Simulation summary

cubic CrCo7 (Fm-3m, No. 225), neutral Cr-on-Co antisite (next to 10 Co and 2 Cr), 32-atom simulation cell, Cr-rich chemical potentials by r²SCAN (remark: doubtful) -> defect formation enthalpy ΔHf 0.44 eV
monoclinic HfTi2VO8 (Cm, No. 8), neutral O vacancy defect (site 3 of 8), 36-atom supercell, referenced to the pure elements by HSE06 -> defect formation enthalpy ΔHf 4.12 eV
hexagonal TiNbGe (P-62m, No. 189), neutral Ge vacancy defect (6-fold site), 27-atom supercell, referenced to the pure elements by r²SCAN -> defect formation enthalpy ΔHf 2.32 eV
cubic Ti6Ga2O (Fm-3m, No. 225), neutral O vacancy defect, 36-atom supercell, referenced to the pure elements by r²SCAN -> defect formation enthalpy ΔHf 6.08 eV
Cs3GeF7 (P4/mbm), neutral Cs interstitial, 44-atom cell, from the pure elements by HSE06 (remark: doubtful: it includes the strain energy of another functional's geometry) -> defect formation enthalpy ΔHf 2.73 eV
YScIn2N4 (Cmmm), neutral Sc-on-Y antisite, 32-atom cell, from the pure elements by r²SCAN+D3(BJ)-ATM -> defect formation enthalpy ΔHf -0.24 eV
tetragonal SrMg2In9 (P4/mmm, No. 123), neutral In-on-Mg antisite, 24-atom supercell, referenced to the pure elements by r²SCAN -> defect formation enthalpy ΔHf 0.31 eV
monoclinic CaNbSi2O7 (C2, No. 5), neutral Si vacancy defect, 33-atom supercell, referenced to the pure elements by SevenNet-l3i5 (machine-learned potential) -> defect formation enthalpy ΔHf 4.41 eV
GdBiO3 (Cm), neutral Gd vacancy, 30-atom cell, from the pure elements by MS1 (remark: doubtful: it includes the strain energy of another functional's geometry) -> defect formation enthalpy ΔHf 10.91 eV
trigonal Cs3As2Cl9 (P-3m1, No. 164), neutral Cs vacancy defect (site 1 of 2), 28-atom supercell, referenced to the pure elements by OFR2 (remark: doubtful: it includes the strain energy of another functional's geometry) -> defect formation enthalpy ΔHf 4.98 eV
MgSc2MoO6 (R3), neutral O interstitial, 40-atom cell, from the pure elements by PBEsol -> defect formation enthalpy ΔHf -1.33 eV
rhombohedral In4Al3PAs6 (R3m, No. 160), neutral Al-on-As antisite (site 3 of 6), 42-atom supercell, referenced to the pure elements by LDA (remark: doubtful: it includes the strain energy of another functional's geometry) -> defect formation enthalpy ΔHf 2.46 eV
trigonal Hf2ZrTiS8 (P3m1, No. 156), neutral S vacancy defect (site 8 of 8), 36-atom supercell, referenced to the pure elements by r²SCAN-L (remark: doubtful: it includes the strain energy of another functional's geometry) -> defect formation enthalpy ΔHf 4.23 eV
rhombohedral Ta3Mo5 (R3m, No. 160), neutral Ta-on-Mo antisite (site 1 of 5), 32-atom simulation cell, Ta-rich chemical potentials by PET-OMat-S (machine-learned potential) -> defect formation enthalpy ΔHf -0.44 eV
tetragonal ZrTa3C4 (I4/mmm, No. 139), neutral Ta vacancy defect (site 2 of 2), 32-atom supercell, referenced to the pure elements by r²SCAN+D3(BJ)-ATM+SOC (remark: doubtful: it includes the strain energy of another functional's geometry) -> defect formation enthalpy ΔHf 4.79 eV
hexagonal Rh6In3B2Sn2 (P-62m, No. 189), neutral Sn vacancy defect, 26-atom supercell, referenced to the pure elements by PBEsol -> defect formation enthalpy ΔHf 3.76 eV
tetragonal Ca2Au3InAl4 (P-4m2, No. 115), neutral In self-interstitial, 30-atom supercell, referenced to the pure elements by HSE06 (remark: doubtful: it includes the strain energy of another functional's geometry) -> defect formation enthalpy ΔHf 1.36 eV
rhombohedral Cd6HgTe7 (R3m, No. 160), neutral Te vacancy defect (site 3 of 7), 42-atom supercell, referenced to the pure elements by PBEsol -> defect formation enthalpy ΔHf 2.54 eV
InPb2I5 (Fmmm), neutral Pb vacancy, 32-atom cell, from the pure elements by LDA -> defect formation enthalpy ΔHf 2.70 eV
SnGe12Si3 (Pm), neutral Ge-on-Si antisite (site 3 of 3), 32-atom cell, from the pure elements by PET-OMat-S (machine-learned potential) -> defect formation enthalpy ΔHf -0.06 eV
monoclinic Mo10Si5P (C2, No. 5), neutral Mo vacancy defect (15-fold site), 32-atom supercell, referenced to the pure elements by PET-OMat-S (machine-learned potential) -> defect formation enthalpy ΔHf 1.67 eV
monoclinic LaZnF5 (C2/c, No. 15), neutral Zn self-interstitial, 28-atom supercell, referenced to the pure elements by SevenNet-0 (machine-learned potential) -> defect formation enthalpy ΔHf 2.18 eV
orthorhombic Co3NiSi2 (Pmn21, No. 31), neutral Ni-on-Si antisite (next to 8 Co and 2 Ni), 24-atom supercell, referenced to the pure elements by SOGGA (remark: doubtful: it includes the strain energy of another functional's geometry) -> defect formation enthalpy ΔHf 2.61 eV
orthorhombic HfAgZn14 (Amm2, No. 38), neutral Zn vacancy defect (next to 1 Ag, 1 Hf and 12 Zn), 32-atom supercell, referenced to the pure elements by r²SCAN+D3(BJ)-ATM+SOC (remark: doubtful: it includes the strain energy of another functional's geometry) -> defect formation enthalpy ΔHf 0.80 eV